DFT results

[HSE06] Si-I, niobium interstitial (Nbᵢ), charge +1, spin 1, about C3v symmetry, nucleus: Nb with 10 Si at 2.44 to 2.81 Å, part of the defect and with the most spin (remark: transition-metal guests' couplings missed their lab check; sensitive to the k-mesh; much of the isotropic part may be the PAW potential's error; the PAW potential put a test molecule's isotropic part far off; the orbital term is left out, and may be large): isotropic ⁹³Nb hyperfine coupling a = -72.1 MHz